Task: estimate the BLYP result for trigonal Ba3As2S8 (P-3m1, trigonal) (-1.5% (0001) biaxial strain).
Answer: hole effective mass mh* harmonically averaged over directions 0.694 m₀

Task: estimate the SCAN result for monoclinic HfCl4 (P2/c, monoclinic) (+2% (001) biaxial strain) (remark: doubtful).
Answer: hole effective mass mh* harmonically averaged over directions 1.823 m₀

Task: estimate the AK13 result for monoclinic C30H18 (C2/c, monoclinic) (at p = 4 GPa).
Answer: hole effective mass mh* harmonically averaged over directions 1.521 m₀

Q: What does r2SCAN meta-GGA give for triclinic MgSb4O8 (P-1, triclinic) (with the lattice vectors of MgBi4O8)?
A: The hole effective mass mh* harmonically averaged over directions is 1.576 m₀ and the median optical excitation energy is 5.487 eV.